DFT results

[r2SCAN+rVV10] InSbSi2Te6 [No. 146], neutral Sb monovacancy, under antimony-rich conditions: defect formation enthalpy ΔHf = 2.3 eV
[r2SCAN] Sr10MnRu4O20 [No. 139], neutral O monovacancy, under oxygen-rich conditions: defect formation enthalpy ΔHf = 2.8 eV
[r2SCAN] CuAlTeSe [No. 9], neutral Cu monovacancy, under copper-rich conditions: defect formation enthalpy ΔHf = 0.2 eV
[r2SCAN] L10 MnIr [No. 123], neutral Mn monovacancy, under manganese-rich conditions: defect formation enthalpy ΔHf = 3.4 eV
[HSE06] AgHg2AlS4 [Pmn21], neutral S vacancy, S-rich: defect formation enthalpy ΔHf = 2.0 eV
[HSE06] Zn2SiSe4 [No. 121], neutral Se monovacancy, under selenium-rich conditions: defect formation enthalpy ΔHf = 2.7 eV
[r2SCAN] LaFeGeH [No. 129], neutral La monovacancy, under lanthanum-rich conditions: defect formation enthalpy ΔHf = 4.7 eV
[r2SCAN] Sr3(AsO4)2 [R-3m], neutral O vacancy, O-rich: defect formation enthalpy ΔHf = 2.9 eV
[r2SCAN] NaSi2N3 [Cmc21], neutral N vacancy, N-rich: defect formation enthalpy ΔHf = 5.2 eV
[r2SCAN] U2Pt2Cd [No. 127], neutral U monovacancy, under uranium-rich conditions: defect formation enthalpy ΔHf = 2.8 eV
[r2SCAN] Sr2MgTeO6 [No. 12], neutral O monovacancy, under oxygen-rich conditions: defect formation enthalpy ΔHf = 3.8 eV
[r2SCAN+rVV10] MgZn2As2 [P-3m1], neutral Zn vacancy, Zn-rich: defect formation enthalpy ΔHf = 0.9 eV
[r2SCAN] FeSc3O6 [No. 148], neutral O monovacancy, under oxygen-rich conditions: defect formation enthalpy ΔHf = 5.2 eV
[r2SCAN+rVV10] La3PtSn [Pnma], neutral Sn vacancy, Sn-rich: defect formation enthalpy ΔHf = 3.1 eV
[r2SCAN+rVV10] CsSbSe2 [No. 14], neutral Sb monovacancy, under antimony-rich conditions: defect formation enthalpy ΔHf = 2.0 eV
[r2SCAN] Ac2Au3Zn [No. 69], neutral Zn monovacancy, under zinc-rich conditions: defect formation enthalpy ΔHf = 0.8 eV